Calculated properties

Ti8CoNi3 (P4/mmm) was studied in r2SCAN meta-GGA, where its bulk elastic modulus equals 149 GPa.
Ca2MgRhO6 (C2/m) was studied in r2SCAN meta-GGA, where its bulk elastic modulus equals 143 GPa.